## bare Si(001)-2×1 surface, reaction NH3(g) → NH2* + H* (dissociative adsorption; NH2 goes to the Si atom and H to the Ge atom) at the two atoms of one dimer (bare Si and bare Ge), 2.36 nm² cell
rev-vdW-DF2//r2SCAN+rVV10 results
remark: r2SCAN+rVV10 missed its lab check on barriers
barrier height referenced to the adsorbed state: 1.21 eV
apparent activation energy (TS relative to the separated reactants): -0.29 eV
reverse activation energy: 1.35 eV

## gas-phase reaction InHBr2 → InBr2 + H
a collision-limit estimate on r2SCAN-D4//PBE0-D3(BJ) results
remark: not checked against measurements
common logarithm of an upper bound on the high-pressure-limit rate constant in s⁻¹ at 200 °C: -12.5
common logarithm of an upper bound on the high-pressure-limit rate constant in s⁻¹ at 300 °C: -7.5
common logarithm of an upper bound on the high-pressure-limit rate constant in s⁻¹ at 400 °C: -3.9

## H interstitial near the interface of SiO<sub>2</sub> and Si<sub>0.5</sub>Ge<sub>0.5</sub>(001) strained to Si, 2.1 Å into the Si0.5Ge0.5 from interface 1, bonded to 2 Si at charge +1, bonded to 1 Si at charge -1
r2SCAN results
remark: one site in one model; includes a wider rearrangement of the stack; its depth differs with its charge; the same calculation in HSE06 missed its lab check
U_eff (q = 0): -0.30 eV

## F_O in amorphous In-Ga-Zn-O (In:Ga:Zn = 1:4:1), at an O site originally bonded to Ga at 1.83 Å, Ga at 1.92 Å, Ga at 2.15 Å, Fermi level at the conduction band minimum, against ½F2 and ½O2
HSE06 results
remark: a learned potential made the glass; not checked against measurements; one site in one model
formation energy in charge state +1: -0.17 eV
formation energy in charge state -1: 0.62 eV